When AgCu₃O₂ (R3̄m, #166) is calculated with MACE-MPA-0 (machine-learned potential), the arithmetic mean of the Voigt and Reuss shear moduli is 5.12 GPa, the modulus of elasticity (Hill average) is 15.00 GPa, the highest Γ-point phonon frequency of the simulation cell is 586.9 cm⁻¹, the Hill-averaged Poisson ratio is 0.465, the polycrystalline longitudinal elastic wave velocity v_l is 3.533 km s⁻¹ and the v_t (polycrystal) is 0.902 km s⁻¹. We ran PET-MAD-S 1.6+D3(BJ) (machine-learned potential) on CsRbSb4S8 (P1) (remark: doubtful: it relaxed to a cell whose proportions differ from the given one's by over 8%) and found that its arithmetic mean of the Voigt and Reuss shear moduli is 10.72 GPa, its modulus of elasticity (Hill average) is 26.70 GPa, its highest Γ-point phonon frequency of the simulation cell is 452.6 cm⁻¹, its mixing energy relative to CsSb₂S₄ and RbSb₂S₄ in the P1̄ structure is 1.602 meV per atom, its Hill-averaged Poisson ratio is 0.246 and its polycrystalline longitudinal elastic wave velocity v_l is 2.770 km s⁻¹. When ordered Si₀.₃₇₅Ge₀.₆₂₅ (P4̄3m, #215) is calculated with GFN1-xTB (tight binding), the arithmetic mean of the Voigt and Reuss shear moduli is 37.71 GPa, the modulus of elasticity (Hill average) is 96.70 GPa, the mixing energy relative to Ge and Si in the Fd3̄m structure is -46.41 meV per atom, the Hill-averaged Poisson ratio is 0.282, the Vickers hardness (empirical model) is 5.695 GPa and the polycrystalline longitudinal elastic wave velocity v_l is 5.598 km s⁻¹. We ran LDA on ordered Cd₀.₅Hg₀.₅Te (P4̄m2, #115) (remark: doubtful) and found that its arithmetic mean of the Voigt and Reuss shear moduli is 12.18 GPa, its modulus of elasticity (Hill average) is 33.65 GPa, its Hill-averaged Poisson ratio is 0.381, its polycrystalline longitudinal elastic wave velocity v_l is 2.975 km s⁻¹, its v_t (polycrystal) is 1.304 km s⁻¹ and its Debye temperature from elastic constants is 136.8 K. We ran GFN1-xTB (tight binding) on ordered GaAs₀.₂₅P₀.₇₅ (P4̄3m, #215) and found that its arithmetic mean of the Voigt and Reuss shear moduli is 34.69 GPa, its modulus of elasticity (Hill average) is 88.69 GPa, its mixing energy relative to GaAs and GaP in the F4̄3m structure is -15.82 meV per atom, its Hill-averaged Poisson ratio is 0.278, its Vickers hardness (empirical model) is 5.239 GPa and its polycrystalline longitudinal elastic wave velocity v_l is 5.275 km s⁻¹. When ordered Si₀.₅Ge₀.₂Sn₀.₃ (Cm, #8) is calculated with MACE-MPA-0 (machine-learned potential), the arithmetic mean of the Voigt and Reuss shear moduli is 28.05 GPa, the modulus of elasticity (Hill average) is 73.41 GPa, the Hill-averaged Poisson ratio is 0.309 and the Vickers hardness (empirical model) is 4.235 GPa. When Ge5Si9 (R3m) is calculated with GFN1-xTB (tight binding), the arithmetic mean of the Voigt and Reuss shear moduli is 41.38 GPa, the modulus of elasticity (Hill average) is 105.8 GPa, the C11 is 141.5 GPa and the C12 is 52.68 GPa. When NiFe₂NO (I4mm, #107) is calculated with PET-OMat-S (machine-learned potential) (remark: doubtful: it relaxed to a cell whose proportions differ from the given one's by over 8%), the arithmetic mean of the Voigt and Reuss shear moduli is 55.13 GPa, the modulus of elasticity (Hill average) is 139.3 GPa, the C11 is 224.8 GPa, the C12 is 29.56 GPa, the C13 is 48.75 GPa and the C33 is 181.8 GPa. When CuAu-ordered In₀.₅Ga₀.₅P (P4̄m2, #115) is calculated with PBEsol, the arithmetic mean of the Voigt and Reuss shear moduli is 40.48 GPa, the modulus of elasticity (Hill average) is 102.9 GPa, the mixing energy relative to InP and GaP in the F4̄3m structure is 24.39 meV per atom, the Hill-averaged Poisson ratio is 0.271, the polycrystalline longitudinal elastic wave velocity v_l is 5.334 km s⁻¹ and the v_t (polycrystal) is 2.992 km s⁻¹. We ran EAM (force field) on Mo₃Ta₂ (Fmmm, #69) and found that its arithmetic mean of the Voigt and Reuss shear moduli is 96.01 GPa and its modulus of elasticity (Hill average) is 253.2 GPa. When AgTl (Pm3̄m, #221) is calculated with r2SCAN+D3(BJ), the arithmetic mean of the Voigt and Reuss shear moduli is 1.93 GPa, the modulus of elasticity (Hill average) is 5.72 GPa and the Hill-averaged Poisson ratio is 0.483. We ran r2SCAN+D4 on CdZnO2 (P3m1) and found that its arithmetic mean of the Voigt and Reuss shear moduli is 23.68 GPa, its modulus of elasticity (Hill average) is 66.75 GPa, its C11 is 149.4 GPa, its C12 is 98.22 GPa, its C13 is 104.1 GPa and its C33 is 208.1 GPa. When Al₂NiPt (Pmn2₁, #31) is calculated with PET-OMat-S (machine-learned potential), the arithmetic mean of the Voigt and Reuss shear moduli is 49.02 GPa and the modulus of elasticity (Hill average) is 132.4 GPa. We ran EAM (force field) on Al₂CuCo (Pmn2₁, #31) (remark: doubtful: it relaxed to a cell whose proportions differ from the given one's by over 8%) and found that its arithmetic mean of the Voigt and Reuss shear moduli is 23.79 GPa and its modulus of elasticity (Hill average) is 63.87 GPa. We ran r2SCAN+D3(BJ) on CdPSe₃ (R3̄, #148) and found that its arithmetic mean of the Voigt and Reuss shear moduli is 16.34 GPa, its modulus of elasticity (Hill average) is 41.04 GPa, its C11 is 86.06 GPa, its C12 is 30.53 GPa, its C13 is 8.90 GPa and its C33 is 28.64 GPa. When Ti2RuAl (P4/mmm) is calculated with MACE-MPA-0 (machine-learned potential), the arithmetic mean of the Voigt and Reuss shear moduli is 47.23 GPa, the modulus of elasticity (Hill average) is 126.0 GPa, the C11 is 178.1 GPa, the C12 is 126.8 GPa, the C13 is 102.5 GPa and the C33 is 137.9 GPa.